Calculated properties

With r2SCAN meta-GGA, we obtain for GdScSi (space group I4/mmm, No. 139) a compression modulus of 76 GPa.
With r2SCAN meta-GGA, we obtain for BaEu2(BO3)2 (space group Cm) a compression modulus of 86 GPa.
With r2SCAN meta-GGA, we obtain for VO (space group Pmmn, No. 59) a compression modulus of 187 GPa.
Calculations on NaTl3Cl4 (space group I-43m, No. 217) with r2SCAN+rVV10 yield a compression modulus of 26 GPa.
Calculations on PtPb2 (space group I4/mcm, No. 140) with r2SCAN+rVV10 yield a compression modulus of 89 GPa.
With r2SCAN meta-GGA, we obtain for YAuTl (space group P-62m) a compression modulus of 86 GPa.
With r2SCAN meta-GGA, we obtain for ScMo2B4 (space group Immm, No. 71) a compression modulus of 273 GPa.
Calculations on CsTaS3 (space group P63/mmc) with r2SCAN+rVV10 yield a compression modulus of 26 GPa.